Calculated properties

| Compound | Space group | Method | Remark | Total magnetic moment per atom [μB/atom] |
|---|---|---|---|---|
| hexagonal VSi2 | - | DFT (r2SCAN) | the magnetic order is undecided | 0.1 |
| Sr6YGa(BO3)6 | R-3 | hybrid DFT (HSE06) | - | 0.0 |
| Ba2LaSbO6 | R-3 | DFT (r2SCAN) | - | 0.0 |
| TiNb5 | Cmmm | DFT (r2SCAN) | - | 0.0 |
| PrAlO3 | R-3c | DFT (r2SCAN) | 4f moments left out | 0.0 |
| Cs2Mg3Te4 | Ibam | r2SCAN+rVV10 | - | 0.0 |
| YNi4In6 | I-42m | DFT (r2SCAN) | - | 0.0 |
| MnFe4 | Fmmm | DFT (r2SCAN) | - | 0.0 |
| beta-La2WO6 | - | DFT (r2SCAN) | - | 0.0 |
| SiTeS | Ima2 | HSE06+D3 | - | 0.0 |
| Zn2PN3 | Cmc21 | DFT (r2SCAN) | - | 0.0 |
| Ca3V2O8 | C2/m | r2SCAN+rVV10 | - | 0.0 |
| Hf4Co | Cmcm | DFT (r2SCAN) | - | 0.0 |
| Lu3TaO7 | C2221 | DFT (r2SCAN) | - | 0.0 |
| Ta2NiS4 | P-3m1 | r2SCAN+rVV10 | - | 0.0 |
| Cs3SnTe3 | C2/c | r2SCAN+rVV10 | - | 0.0 |